Simulation summary

| Formula | Space group | Case | Method | Remark | Result |
|---|---|---|---|---|---|
| bilayer of WSiGeN4 (N-Si-N-W-N-Ge-N from the bottom) sliding from AbBcBbA BaAcAaB to AbBcBbA CbBaBbC stacking | - | sites lettered from the bottom, anions in capitals | DFT-LDA | not checked against measurements; the LDA lacks long-range dispersion | interlayer binding energy (in AbBcBbA BaAcAaB stacking) 13.38 meV/Å² |
| CH3CH(CH2)CH3 ligand loss, Al(CH3CH(CH2)CH3)2(C5H4Et)(ads) → Al(CH3CH(CH2)CH3)(C5H4Et)(ads) + CH3CH(CH2)CH3(ads), on the mixed Al/Ru-terminated RuAl(110) surface | - | - | harmonic transition-state theory on RPBE//rev-vdW-DF2 | an adsorbate's ring lies on the surface, and has nearly left its metal | log10 of the forward rate constant in s⁻¹ (200 °C) 11.6; log10 of the forward rate constant in s⁻¹ (300 °C) 12.0; log10 of the forward rate constant in s⁻¹ (400 °C) 12.2; log10 of the backward rate constant in s⁻¹ (300 °C, per site at unit coverages) 6.9 |
| tungsten disilicide | I4/mmm, no. 139 | vanadium diffusion via vacancies, on W's site, paired with a vacancy of W, rich limits set by the pure elements or spontaneous vacancies, ignoring other compounds | r²SCAN | this method missed its lab check; may not be converged with the cell's size; an upper bound; diffusion in real samples may be far faster | activation energy of diffusion with equilibrium vacancies (W-rich) 10.28 eV; activation energy of diffusion with equilibrium vacancies (Si-rich) 9.35 eV |
| a-InGaZnO4 (low density, 4.75 g/cc) | - | Ga atom (neighbours O at 1.82, 1.82, 1.88 and 1.89 Å; nearest metal Ga at 2.93 Å; 3.99 Å from the defect) at an O vacancy holding one H (charge 0; as H on metal; the missing O was bonded to 1 In, 1 Ga and 1 Zn; nearest metals In at 2.1 Å, Zn at 2.1 Å, Ga at 3.0 Å, Ga at 3.5 Å and Zn at 3.7 Å) | HSE06 on r2SCAN geometries | a learned potential made the glass; this form is never the stable one in HSE06 | net s spin on the atom (in its PAW sphere) 0.001 electrons; net p spin on the atom (in its PAW sphere) 0.001 electrons; net d spin on the atom (in its PAW sphere) 0.001 electrons |
| 2H-tungsten diselenide | - | complex of a selenium vacancy and oxygen at the selenium position, 2H polytype, at the measured lattice, charge -1, Cs but nearly C3v symmetry, local vibrational mode: the highest of 3 | RPBE | - | harmonic wavenumber 545 cm-1 |
| Ca,W-codoped polar orthorhombic HfO2 (Pca2₁) with 3.12% Ca and 3.12% W on the cation sites | - | stress-free, one quasi-random Hf30CaWO64 cell, lowest unconstrained path found for polarization reversal in 32 formula units | r2SCAN+rVV10 | - | volume per cation site (at the transition state) 33.18 Å³; computed band gap (at the transition state) 3.2 eV |
| amorphous In-Ga-Zn-O (In:Ga:Zn = 3:1:2) | - | O atom (bonded to 2 In and 2 Zn; 3.81 Å from the defect) (the lower in coupling of 2 such) at an O vacancy (charge +2; the missing O was bonded to 1 In, 1 Ga and 1 Zn; nearest metals Zn at 1.8 Å, Ga at 2.0 Å, In at 2.6 Å, In at 3.3 Å and In at 3.4 Å) | HSE06 on r2SCAN geometries | such values missed their lab check; a learned potential made the glass; the structure isn't a minimum in HSE06 | quadrupole coupling C_Q of ¹⁷O -3.25 MHz |
| ZrB2 | P6/mmm | Ca migration by the vacancy mechanism, on Zr's site, paired with a vacancy of Zr | RPBE on r2SCAN geometries | not checked against measurements; may not be converged with the cell's size | solute-vacancy binding energy (positive if they attract) -0.31 eV |
| zinc-blende gallium phosphide | - | complex of a phosphorus vacancy and tellurium at the phosphorus position, charge +1, spin 1/2, about C1 symmetry, nucleus: Ga with 2 P at 2.41 to 2.43 Å, 1 Ga at 2.70 Å and 1 Te at 2.89 Å, 3.46 Å from the atom with the most spin | r2SCAN on HSE06 geometries | this charge is never the stable one; the isotropic part lacks core polarization; in a test radical the isotropic part was over 25% off the all-electron value | isotropic ⁶⁹Ga hyperfine coupling a 173 MHz; axial ⁶⁹Ga hyperfine coupling b (A∥ = a + 2b) 19.9 MHz |
| gaseous Te(NCO)2 | - | name: bis(isocyanato)tellurium | binary-encounter-Bethe (BEB) theory on G0W0 levels//ωB97X-D3(BJ) | not checked against measurements | total electron-impact ionization cross section at 10 eV 0.273 Å²; total electron-impact ionization cross section at 12 eV 0.794 Å²; total electron-impact ionization cross section at 15 eV 2.10 Å²; total electron-impact ionization cross section at 20 eV 4.75 Å²; total electron-impact ionization cross section at 30 eV 8.93 Å²; total electron-impact ionization cross section at 50 eV 12.6 Å² |
| amorphous In-Ga-Zn-O (In:Ga:Zn = 2:1:2) | - | In atom (neighbours O at 2.07, 2.08, 2.15, 2.20 and 2.21 Å; nearest metal Zn at 2.97 Å; 7.35 Å from the defect) at an O vacancy holding one H (charge 0; as H on metal; the missing O was bonded to 2 Ga and 1 Zn; nearest metals Ga at 1.7 Å, Zn at 1.9 Å, Ga at 2.3 Å, Zn at 3.0 Å and In at 3.4 Å) | r²SCAN | a learned potential made the glass; it may ionize in a larger cell; this form is never the stable one in HSE06 | net s spin on the atom (in its PAW sphere) 0.003 electrons; net p spin on the atom (in its PAW sphere) 0.000 electrons; net d spin on the atom (in its PAW sphere) 0.000 electrons |
| low quartz (silica) | - | complex of hydrogen in an interstitial position and carbon at the silicon position, net spin 1 μB at charge 0 and 0 μB at charge -1, in a metastable form at charge 0 | DD-r2SCAN | one charge is never the lowest (negative U) | mass-weighted displacement ΔQ between the charge states (0/-1) 2.48 amu^½ Å; largest displacement of an atom between the charge states (0/-1) 0.58 Å |